With SCAN+rVV10, we obtain for ZnAlSbTe in Cm a volume of 28.6 Å³ per atom.